transition-state theory on optB88-vdW//r2SCAN+rVV10 predicts that the reaction Co(CO)3(NO) → Co(CO)2(NO)* + CO* at a full inhibitor layer of (dimethylamino)trimethylsilane (bound by SiMe3(NMe2) → SiC5H14N* + ½ H2; 1.9 per nm²), less one molecule per cell, on clean Ru(0001) surface (1.57 nm² cell, gas at 10 Pa) (remark: not checked against measurements; an unconfirmed saddle; with estimated vibrations) has a log10 of net reaction events per site per second at 150 °C, disregarding competing reactions of 4.1, a log10 of net reaction events per site per second at 250 °C, disregarding competing reactions of 3.8 and a log10 of net reaction events per site per second at 350 °C, disregarding competing reactions of 3.4.
transition-state theory on rev-vdW-DF2//r2SCAN+rVV10 gives the reaction [C8H17S]* + Mo(CO)6 → [C8H17S]Mo(CO)5* + CO at a full inhibitor layer of 1-octanethiol (bound by OctSH → C8H17S* + ½ H2; 5.6 per nm²), less one molecule per cell, on clean TiN(100) (1.78 nm² cell, gas at 10 Pa) (remark: not checked against measurements; from a constrained structure, not a true saddle; its electronic state is in doubt; the final products' energy is unknown; the reference layer relaxed to a lower form; with estimated vibrations) a log10 of net reaction events per site per second at 150 °C, disregarding competing reactions of -38.3, a log10 of net reaction events per site per second at 250 °C, disregarding competing reactions of -31.4 and a log10 of net reaction events per site per second at 350 °C, disregarding competing reactions of -26.6.
transition-state theory on r2SCAN+rVV10 predicts that the reaction [C6H4N3]* + Ru(tmm)(CO)3 → [C6H4N3]Ru(tmm)(CO)2* + CO (Ru(tmm)(CO)3 = tricarbonyl(trimethylenemethane)ruthenium) at a full inhibitor layer of benzotriazole (bound by benzotriazole → C6H4N3* + ½ H2; 4.7 per nm²), less one molecule per cell, on clean Cu(111) surface (1.48 nm² cell, gas at 10 Pa) (remark: not checked against measurements; with estimated vibrations) has a log10 of net reaction events per site per second at 150 °C, disregarding competing reactions of -18.2, a log10 of net reaction events per site per second at 250 °C, disregarding competing reactions of -14.9 and a log10 of net reaction events per site per second at 350 °C, disregarding competing reactions of -12.7.
transition-state theory on rev-vdW-DF2//r2SCAN+rVV10 gives the reaction Hf(NMe2)4 → HfC8H24N4(H)* (in which the surface's O-H bond parts, with what it took from the surface in brackets; Hf(NMe2)4 = tetrakis(dimethylamido)hafnium) at a full inhibitor layer of octylphosphonic acid (bound by OctPO3H2 + OH* → PC8H17O3* + H* + H2O; 5.0 per nm²), less one molecule per cell, on amorphous HfO2 with 6.7 OH per nm² (1.19 nm² cell, gas at 10 Pa) (remark: not checked against measurements; from a constrained structure, not a true saddle; one patch of a glass that a learned potential made; the final products' energy is unknown; the reference layer relaxed to a lower form; with estimated vibrations) a log10 of net reaction events per site per second at 150 °C, disregarding competing reactions of -45.8, a log10 of net reaction events per site per second at 250 °C, disregarding competing reactions of -38.1 and a log10 of net reaction events per site per second at 350 °C, disregarding competing reactions of -32.8.
transition-state theory on rev-vdW-DF2//r2SCAN+rVV10 predicts that the reaction O-[C3H9Si]* + MoCl5 → O-MoCl4* + [C3H9Si]Cl at a full inhibitor layer of (dimethylamino)trimethylsilane (bound by SiMe3(NMe2) + H* → SiC3H9* + C2H7N; 2.5 per nm²) on (101) face of α-cristobalite (SiO<sub>2</sub>) bearing 4.9 single silanol groups per square nanometer (1.63 nm² cell, gas at 10 Pa) (remark: not checked against measurements; a higher saddle may lie on the way; with estimated vibrations) has a log10 of net reaction events per site per second at 250 °C, disregarding competing reactions of -28.8, a log10 of net reaction events per site per second at 400 °C, disregarding competing reactions of -22.8 and a log10 of net reaction events per site per second at 550 °C, disregarding competing reactions of -19.0.
transition-state theory on r2SCAN+rVV10 gives the reaction AlCl3 → AlCl2* + Cl* at a full inhibitor layer of aniline (bound by aniline → C6H6N* + ½ H2; 2.7 per nm²), less one molecule per cell, on bare W(110) (1.48 nm² cell, gas at 10 Pa) (remark: not checked against measurements; the product can fall back, so it assumes a further step that takes 1 s; with estimated vibrations) a log10 of net reaction events per site per second at 150 °C, disregarding competing reactions of 0.5, a log10 of net reaction events per site per second at 250 °C, disregarding competing reactions of 0.4 and a log10 of net reaction events per site per second at 350 °C, disregarding competing reactions of 0.3.
transition-state theory on r2SCAN+rVV10 predicts that the reaction O-[C6H11]* + HfCl4 → O-HfCl3* + [C6H11]Cl at a full inhibitor layer of 3-hexyne (bound by hexyne + H* → C6H11*; 2.8 per nm²) on wurtzite CoO(0001) with 5.7 bridging OH per nm² (a model of cobalt's native oxide) (1.40 nm² cell, gas at 10 Pa) (remark: not checked against measurements; from a constrained structure, not a true saddle; the final products' energy is unknown; with estimated vibrations) has a log10 of net reaction events per site per second at 150 °C, disregarding competing reactions of -30.5, a log10 of net reaction events per site per second at 250 °C, disregarding competing reactions of -24.8 and a log10 of net reaction events per site per second at 350 °C, disregarding competing reactions of -21.0.
transition-state theory on ωB97M-V//r2SCAN+rVV10 predicts that the reaction [C8H17O3P]H* + MoO2Cl2 → [C8H17O3P]MoO2Cl* + HCl at a full inhibitor layer of octylphosphonic acid (bound by OctPO3H2 → OctPO3H2*; 4.5 per nm²), less one molecule per cell, on amorphous Al<sub>2</sub>O<sub>3</sub> film surface with an areal OH density of 7.2/nm² (1.11 nm² cell, gas at 10 Pa) (remark: not checked against measurements; a chelated product may be lower; from a constrained structure, not a true saddle; one patch of a glass that a learned potential made; the products lie above the transition state; the reference layer relaxed to a lower form; the slab has a lower form; with estimated vibrations) has a log10 of net reaction events per site per second at 250 °C, disregarding competing reactions of 2.8, a log10 of net reaction events per site per second at 400 °C, disregarding competing reactions of 2.5 and a log10 of net reaction events per site per second at 550 °C, disregarding competing reactions of 2.2.